Simulation summary

According to rev-vdW-DF2, CH₃CCC on the mixed cobalt/silicon-terminated CoSi₂ (110) surface has a shortest bond from adsorbate C to surface Si of 1.89 Å, a shortest bond from adsorbate C to surface Co of 1.97 Å, a longest C-C bond length within the adsorbate of 1.52 Å and a C-H bond length within the adsorbate of 1.10 Å.
At the transition-state theory on CCSD(T)//PBE0-D3(BJ) level, the gas-phase reaction SbH2(OMe) → SbH + MeOH (remark: not checked against measurements; the products need a change of spin) shows a log10 of the high-pressure rate constant in s⁻¹ (200 °C) of -7.9, a log10 of the high-pressure rate constant in s⁻¹ (300 °C) of -4.1 and a log10 of the high-pressure rate constant in s⁻¹ (400 °C) of -1.5.
According to r2SCAN+rVV10, monoclinic (P21/c) HfO2 with Ce on 6.25% of the cation sites (stress-free, one quasi-random Hf30Ce2O64 cell) (remark: not checked against measurements) has a Hill bulk modulus of 181 GPa and a Hill shear modulus of 97 GPa.
According to r2SCAN+rVV10//rev-vdW-DF2, the elementary step H₂(ads) + Cl(ads) → HCl(ads) + H(ads) on Ru(0001) (remark: the same calculation in rev-vdW-DF2 missed its lab check; probably too high; only an estimate, as no saddle converged) has an activation barrier from the separately adsorbed reactants of 1.67 eV.
According to r2SCAN+rVV10, molybdenum cluster (n = 4) on a bare TaN(100) substrate in the distorted cubic phase (lowest-energy structure found, unreacted with the surface) (remark: this method missed its lab check; rests on an intact structure that is metastable against reacting with the surface; the program warned about an electronic state; the slab's magnetism may be an artefact; a soft, vacancy-free slab, unlike the real crystal) has a binding energy per atom against isolated adatoms (positive if bound) of 1.40 eV, an energy to detach one atom as an isolated adatom of 2.50 eV, an energy per atom relative to the bulk metal of 1.76 eV, a binding energy per atom against free atoms (positive if bound) of 4.23 eV and an energy to split into adsorbed clusters of 2 and 2 atoms of 2.68 eV.
At the rev-vdW-DF2//r2SCAN+rVV10 level, the reaction Mo(CO)6 → Mo(CO)5* + CO* at a full inhibitor layer of trimethoxy(propyl)silane (bound by Si(nPr)(OMe)3 → SiC5H13O2* + CH2O* + ½ H2; 2.0 per nm²) on bare Mo(110) (1.54 nm² cell) (remark: not checked against measurements; from a constrained structure, not a true saddle; other bonds change too; the inhibitors move aside, over an unknown barrier; the top may be a constrained point on the way into the layer) shows a transition-state energy (relative to the separated reactants) of 0.53 eV and a shift of the transition-state energy by the inhibitor (inhibited less uninhibited surface, each at its best site) of 5.15 eV.
According to DFT-r2SCAN, F on O's site next to Si on Hf's site in HfZrO4 (space group Pc) (polar orthorhombic phase, Hf and Zr in alternate (001) planes, charge +1, on the O site with 2 Hf at 2.04 to 2.13 Å and 1 Zr at 2.17 Å) has a Bader charge of O (one atom 1.6 Å from the defect's centre) of -1.52 e, a Bader charge of O (one atom 1.8 Å from the defect's centre) of -1.51 e, a Bader charge of O (one atom 2.5 Å from the defect's centre) of -1.51 e, a Bader charge of O (mean over 2 atoms 2.6 Å from the defect's centre) of -1.29 e, a Bader charge of O (one atom 3.0 Å from the defect's centre, the lower in value of 2 sorts there) of -1.51 e and a Bader charge of O (one atom 3.0 Å from the defect's centre, the higher in value of 2 sorts there) of -1.27 e.
According to LAK on r2SCAN geometries, an O atom (bonded to 1 Ga and 3 Zn; 2.82 Å from the defect) at an O vacancy (charge 0; the missing O was bonded to 1 In, 1 Ga and 2 Zn; nearest metals Ga at 1.4 Å, Zn at 1.4 Å, In at 2.5 Å, Zn at 2.7 Å and Zn at 3.4 Å) in amorphous In-Ga-Zn-O (In:Ga:Zn = 1:3:2) (remark: such values missed their lab check; a learned potential made the glass) has a quadrupole coupling C_Q of ¹⁷O of -2.47 MHz.
At the rev-vdW-DF2 level, Al(C₂H₅)F₂_ads → Al(C₂H₅)F_ads + F_ads on aluminum-terminated RuAl(100) shows a Al-F distance in the transition state (breaking bond) of 3.35 Å, a magnitude of the transition state's imaginary frequency (rigid slab) of 79 cm-1, a net Bader charge on the adsorbate in the transition state of -0.64 e and a zero-point correction to the forward barrier of -0.02 eV.
According to rev-vdW-DF2, tricarbonyl(2,3-dimethylbutadiene)ruthenium adsorbed on W(110), with half a layer of O in threefold hollows (2×1) (intact molecule, surface coverage 0.88 nm^-2) (remark: at best metastable, as a reacted form is lower in r2SCAN+rVV10) has a shortest bond from adsorbate C to surface W of 2.19 Å.
According to B2GP-PLYP-D3(BJ)//ωB97X-D3(BJ), gaseous Ru(C2H4)⁺ (quartet, cation of: (ethylene)ruthenium) (remark: the doublet is spin-contaminated, so the true gap may differ much) has an electronic energy of the doublet relative to the quartet of 0.60 eV.
At the transition-state theory on r2SCAN+rVV10 (no better than guessing on published processes) level, the initial uptake of bis(cyclopentadienyl)ruthenium after the inhibitor butanal (100 Pa; a layer with a one-molecule gap in each cell wherever it stays) on Ru(0001) (bare) versus SiOCH, represented by methylated amorphous SiO₂ with 2.8 Si–CH₃ and 1.4 OH per nm² (precursor pressure at the surface 10 Pa) (remark: this method missed its lab check on sticking probabilities; first steps on ideal surfaces, not a film's selectivity; one patch of a glass that a learned potential made; the slab may have a lower form; this approach missed its lab check on selectivity; uptake on Ru(0001) may be too high; uptake on SiOCH may be too low) shows a log10 of the uptake rate on Ru(0001) over that on SiOCH (150 °C) of 23.9, a log10 of the uptake rate on Ru(0001) over that on SiOCH (250 °C) of 19.2 and a log10 of the uptake rate on Ru(0001) over that on SiOCH (350 °C) of 16.1.